DFT results

CuAg2Zn3 intermetallic (space group P4/mmm) by r²SCAN → rms group velocity of electrons at the Fermi energy 13.71 10⁵ m/s
Y4As3Se (space group I4/mmm) by r²SCAN → rms group velocity of electrons at the Fermi energy 8.11 10⁵ m/s
niobium fluoride NbF3 (space group Pm-3m) by r²SCAN → rms group velocity of electrons at the Fermi energy 3.08 10⁵ m/s
rock-salt SnP by r²SCAN → rms group velocity of electrons at the Fermi energy 14.65 10⁵ m/s, ħω_p,a 8.87 eV, plasma frequency ωp along b 8.87 eV, plasma frequency ωp along c 8.87 eV
AlB2 (space group I41/amd) by r²SCAN → rms group velocity of electrons at the Fermi energy 12.08 10⁵ m/s, ħω_p,a 8.22 eV, plasma frequency ωp along b 8.22 eV, plasma frequency ωp along c 7.06 eV
cesium mercury zinc fluoride CsHgZnF6 (space group P4_2/mmc) by r²SCAN → rms group velocity of electrons at the Fermi energy 3.73 10⁵ m/s, ħω_p,a 2.65 eV, plasma frequency ωp along b 2.65 eV, plasma frequency ωp along c 2.51 eV
TiGa3 intermetallic (space group Pm-3m) by r²SCAN → rms group velocity of electrons at the Fermi energy 7.37 10⁵ m/s, ħω_p,a 6.80 eV, plasma frequency ωp along b 6.80 eV, plasma frequency ωp along c 6.80 eV
AlB2-type YB2 (space group P6/mmm) by r²SCAN → rms group velocity of electrons at the Fermi energy 6.63 10⁵ m/s, ħω_p,a 5.40 eV, plasma frequency ωp along b 5.40 eV, plasma frequency ωp along c 4.78 eV
molybdenum sulfide Mo2S (space group P4/nmm) by r²SCAN → rms group velocity of electrons at the Fermi energy 4.89 10⁵ m/s
rubidium mercury zinc fluoride RbHgZnF6 (space group P4_2/mmc) by r²SCAN → rms group velocity of electrons at the Fermi energy 3.85 10⁵ m/s, ħω_p,a 2.65 eV, plasma frequency ωp along b 2.65 eV, plasma frequency ωp along c 2.69 eV
copper silicide Cu5Si3 (space group Pbam) by r²SCAN → rms group velocity of electrons at the Fermi energy 8.57 10⁵ m/s, ħω_p,a 7.24 eV, plasma frequency ωp along b 4.86 eV, plasma frequency ωp along c 6.73 eV